Calculated properties

monoclinic CoNiO12V4 [No. 5] / r2SCAN+U / largest longitudinal piezoelectric strain coefficient 0.9 pC/N / largest longitudinal piezoelectric stress coefficient 0.08 C/m² / largest transverse coefficient e31,f of a clamped film 0.10 C/m² / hydrostatic piezoelectric coefficient 0.5 pC/N / largest piezoelectric shear coefficient 1.7 pC/N
orthorhombic CrHO4Ti [No. 26] / r2SCAN+U / largest longitudinal piezoelectric strain coefficient 3.3 pC/N / largest longitudinal piezoelectric stress coefficient 0.37 C/m² / largest transverse coefficient e31,f of a clamped film 0.67 C/m² / hydrostatic piezoelectric coefficient 0.7 pC/N / largest piezoelectric shear coefficient 6.0 pC/N
triclinic CLiMnNa2O7P [No. 1] / r2SCAN+U / largest longitudinal piezoelectric strain coefficient 8.1 pC/N / largest longitudinal piezoelectric stress coefficient 0.40 C/m² / largest transverse coefficient e31,f of a clamped film 0.39 C/m² / hydrostatic piezoelectric coefficient 4.5 pC/N
MgFe3Cr8O16 [P-4m2] / r2SCAN+U / largest longitudinal piezoelectric strain coefficient 0.5 pC/N / largest longitudinal piezoelectric stress coefficient 0.09 C/m² / largest transverse coefficient e31,f of a clamped film 0.14 C/m² / hydrostatic piezoelectric coefficient 0.0 pC/N / largest piezoelectric shear coefficient 1.4 pC/N